First-principles data

ilmenite-type CoMnO3 | r²SCAN+U | lowest zone-center optical mode frequency found in either magnetic configuration: 168 cm-1 | spin-phonon shift Δωs-ph at q = 0: 18 cm-1
KSrCo2O4 (I-4) | r²SCAN+U | lowest zone-center optical mode frequency found in either magnetic configuration: 99 cm-1 | spin-phonon shift Δωs-ph at q = 0: 19 cm-1
BaNiF5 (C2/m) | r²SCAN+U | lowest zone-center optical mode frequency found in either magnetic configuration: 97 cm-1 | spin-phonon shift Δωs-ph at q = 0: 17 cm-1